Computed values

| Compound | Symmetry | Theory | Result |
|---|---|---|---|
| tetragonal YCoNiGa₂ | I4̄m2, No. 119 | r2SCAN meta-GGA | number of electrons in occupied 4d states per Y atom 2.0; barycentre of the filled part of the Y 4d band referenced to the Fermi energy -2.40 eV; number of electrons in occupied 3d states per Co atom 7.9; barycentre of the filled part of the Co 3d band referenced to the Fermi energy -1.81 eV; number of electrons in occupied 3d states per Ni atom 8.9; barycentre of the filled part of the Ni 3d band referenced to the Fermi energy -1.86 eV |
| monoclinic Zr₄Co₃Ge | Pm, No. 6 | r2SCAN meta-GGA | number of electrons in occupied 4p states per Ge atom 3.2; barycentre of the filled part of the Ge 4p band referenced to the Fermi energy -3.09 eV |